Calculated properties

Pt5PdCo4Fe2 (space group Cm) was studied in SevenNet-l3i5 (machine-learned potential) (remark: doubtful: the cell and its end members may not have kept one structure), where its FeCo2Pd3–FeCo2Pt3 mixing energy (P3m1 endmembers as reference) equals -11.89 meV atom⁻¹.